compound & symmetry & system & theory & remark & result \\
\hline
La$_2$Pd$_3$Ge$_5$ & C2/c & neutral missing germanium atom (VGe) (site 1 of 3), 40-atom simulation cell & GGA-PBEsol & - & density of states N(E) averaged over approximately E$_F$ ± 0.4 eV 0.357 states/eV per atom \\
Fe$_2$CrO$_5$ & C2/c & - & GGA-PBEsol & - & density of states N(E) averaged over approximately E$_F$ ± 0.4 eV 0.698 states/eV per atom; maximum atom-resolved spin moment 1.967 Bohr magnetons \\
MoVS$_3$Se & P3m1 & tungsten substituting for vanadium (W$_{\mathrm{V}}$) (next to 6 S), 1/6 substitution & SCAN+rVV10 & - & density of states N(E) averaged over approximately E$_F$ ± 0.4 eV 0.155 states/eV per atom; spin polarisation near the Fermi level -37.25 %; maximum atom-resolved spin moment 1.075 Bohr magnetons \\
TaPtCuZn & F$\bar{4}$3m & iron substituting for platinum (FePt), 1/8 substitution & GGA-PBEsol & - & density of states N(E) averaged over approximately E$_F$ ± 0.4 eV 0.498 states/eV per atom \\
Hf$_2$InN & R3m & - & r²SCAN & - & density of states N(E) averaged over approximately E$_F$ ± 0.4 eV 0.347 states/eV per atom \\
CaLaRu$_2$Sn$_2$ & P4mm & gallium substituting for tin (GaSn) (site 2 of 2), 1/8 substitution & r²SCAN & - & density of states N(E) averaged over approximately E$_F$ ± 0.4 eV 0.500 states/eV per atom \\
MnFeNi$_6$ & P4/mmm & - & GGA-PBEsol & - & density of states N(E) averaged over approximately E$_F$ ± 0.4 eV 0.912 states/eV per atom; spin polarisation near the Fermi level -15.05 %; VRH shear modulus G 108.4 GPa; Hill-averaged Young's modulus 277.9 GPa; single-crystal elastic constant C11 301.3 GPa; single-crystal elastic constant C12 171.6 GPa \\
WMoRuNi & Pmmm & neutral nickel-on-tungsten antisite (NiW), 32-atom simulation cell & GGA-PBEsol & - & density of states N(E) averaged over approximately E$_F$ ± 0.4 eV 0.730 states/eV per atom \\
CaRh$_3$O$_4$ & Pm$\bar{3}$n & nitrogen substituting for oxygen (NO), 1/16 substitution & HSE06 & - & density of states N(E) averaged over approximately E$_F$ ± 0.4 eV 0.381 states/eV per atom \\
Ti$_4$CuAl & P4/mmm & - & LDA & - & density of states N(E) averaged over approximately E$_F$ ± 0.4 eV 0.951 states/eV per atom \\
Sc3SiC & Pm-3m & In substituting for Si, 12.5% In & HSE12 & - & density of states N(E) averaged over approximately E$_F$ ± 0.4 eV 0.309 states/eV per atom \\
Sr2Au4AgZn3 & C222 & Ni substituting for Zn (5-fold site), 1 in 9 & r²SCAN & - & density of states N(E) averaged over approximately E$_F$ ± 0.4 eV 0.397 states/eV per atom \\
SrMg$_6$Al$_2$ & P4/mmm & neutral missing magnesium atom (VMg) (site 1 of 3), 72-atom simulation cell & OFR2 & - & density of states N(E) averaged over approximately E$_F$ ± 0.4 eV 0.450 states/eV per atom \\
Nb$_3$W$_3$Mo$_2$ & R$\bar{3}$m & neutral molybdenum-on-tungsten antisite (MoW) (next to 6 Nb and 2 W), 32-atom simulation cell & GGA-PBEsol & - & density of states N(E) averaged over approximately E$_F$ ± 0.4 eV 0.537 states/eV per atom \\
NbMoSn$_2$S$_8$ & Pmm2 & - & MS0 & - & density of states N(E) averaged over approximately E$_F$ ± 0.4 eV 0.368 states/eV per atom \\
YCrPt$_6$ & P4/mmm & - & HSE06 & doubtful: the run may have ended in a false, metastable or unconverged electronic or spin state & density of states N(E) averaged over approximately E$_F$ ± 0.4 eV 0.618 states/eV per atom; spin polarisation near the Fermi level 39.10 %; maximum atom-resolved spin moment 3.443 Bohr magnetons \\
MnP-type WP & Pnma & bismuth substituting for phosphorus (BiP), 1/16 substitution & HSE06 & - & density of states N(E) averaged over approximately E$_F$ ± 0.4 eV 0.348 states/eV per atom \\
L12 Pt3In & Pm-3m & As substituting for In, 25% As & LAK & - & density of states N(E) averaged over approximately E$_F$ ± 0.4 eV 0.601 states/eV per atom \\
ordered YGa$_{1.5}$Al$_{1.5}$ & Pmmm & neutral gallium-on-yttrium antisite (GaY), 32-atom simulation cell & r²SCAN & - & density of states N(E) averaged over approximately E$_F$ ± 0.4 eV 0.366 states/eV per atom \\
YIr3 & C2/m & neutral H interstitial, 36-atom cell & GGA-PBEsol & - & density of states N(E) averaged over approximately E$_F$ ± 0.4 eV 0.872 states/eV per atom \\
Cu$_2$ZnAlSe$_4$ & I$\bar{4}$2m & - & r2SCAN+SOC & - & density of states N(E) averaged over approximately E$_F$ ± 0.4 eV 0.502 states/eV per atom \\
Mg$_3$Sc$_3$CuGe$_2$ & P31m & lead substituting for germanium (PbGe), 1/6 substitution & HSE12 & - & density of states N(E) averaged over approximately E$_F$ ± 0.4 eV 0.268 states/eV per atom \\
Sr$_3$ScIn$_{12}$ & P4/mmm & - & mTASK & - & density of states N(E) averaged over approximately E$_F$ ± 0.4 eV 0.439 states/eV per atom \\
Mg$_5$Pd & P31m & neutral magnesium-on-palladium antisite (MgPd), 72-atom simulation cell & r²SCAN & - & density of states N(E) averaged over approximately E$_F$ ± 0.4 eV 0.346 states/eV per atom \\
famatinite (Cu$_3$SbS$_4$) & - & gold substituting for antimony (AuSb), 1/4 substitution & LDA & - & density of states N(E) averaged over approximately E$_F$ ± 0.4 eV 0.394 states/eV per atom \\
ordered Sr$_{0.75}$Ca$_{0.25}$Ag & P4/mmm & lead substituting for silver (PbAg), 1/16 substitution & GGA-PBEsol & - & density of states N(E) averaged over approximately E$_F$ ± 0.4 eV 0.643 states/eV per atom \\
TiPdTe$_4$ & P$\bar{3}$m1 & platinum substituting for palladium (PtPd), 1/4 substitution & rVV10 & - & density of states N(E) averaged over approximately E$_F$ ± 0.4 eV 0.674 states/eV per atom \\
famatinite-type Cu$_3$SbSe$_4$ & - & rhenium substituting for antimony (ReSb), 1/4 substitution & r²SCAN & - & density of states N(E) averaged over approximately E$_F$ ± 0.4 eV 0.343 states/eV per atom \\
ordered Nb$_2$In$_{0.5}$Ga$_{0.5}$B & P$\bar{6}$m2 & zinc substituting for gallium (ZnGa), 1/4 substitution & HISS & - & density of states N(E) averaged over approximately E$_F$ ± 0.4 eV 0.218 states/eV per atom \\
Ba$_2$CuGa$_7$ & Cmm2 & cadmium substituting for gallium (CdGa) (site 2 of 5), 1/21 substitution & r²SCAN & doubtful & density of states N(E) averaged over approximately E$_F$ ± 0.4 eV 0.343 states/eV per atom \\
FePd2Ni5 & I4/mmm & neutral Pd vacancy, 32-atom cell & optPBE-vdW & - & density of states N(E) averaged over approximately E$_F$ ± 0.4 eV 1.114 states/eV per atom; spin polarisation near the Fermi level -49.70 %; net spin magnetic moment per cell 25.88 Bohr magnetons; maximum atom-resolved spin moment 2.855 Bohr magnetons \\
Sr2Ti2O5 & P4/mmm & - & r²SCAN & - & density of states N(E) averaged over approximately E$_F$ ± 0.4 eV 0.328 states/eV per atom \\